With r²SCAN, we obtain for ordered Ba<sub>0.5</sub>Sr<sub>0.5</sub>Zn<sub>2</sub>O<sub>3</sub> [#12] a maximum zone-centre phonon frequency ω<sub>max</sub> of the modelled cell of 577.5 1/cm and an energy of mixing ΔE<sub>mix</sub> (reference states: SrZn<sub>2</sub>O<sub>3</sub> and BaZn<sub>2</sub>O<sub>3</sub>, both in space group Immm) of 9.764 meV atom⁻¹. Calculations on ordered Cs<sub>0.5</sub>Rb<sub>0.5</sub>LiMgO<sub>2</sub> [#8] with r²SCAN yield a maximum zone-centre phonon frequency ω<sub>max</sub> of the modelled cell of 597.0 1/cm and an energy of mixing ΔE<sub>mix</sub> (reference states: CsLiMgO<sub>2</sub> and RbLiMgO<sub>2</sub>, both in space group C2/m) of 4.341 meV atom⁻¹. With r²SCAN, we obtain for CuHg<sub>2</sub>GaTe<sub>2</sub>S<sub>2</sub> [#5] a maximum zone-centre phonon frequency ω<sub>max</sub> of the modelled cell of 307.6 1/cm and an energy of mixing ΔE<sub>mix</sub> (reference states: CuHg<sub>2</sub>GaTe<sub>4</sub> and CuHg<sub>2</sub>GaS<sub>4</sub>, both in space group I-42m) of 21.15 meV atom⁻¹. Calculations on Cs4AuCl3 [Pm-3m] with HSE06 yield a maximum zone-centre phonon frequency ω<sub>max</sub> of the modelled cell of 90.87 1/cm.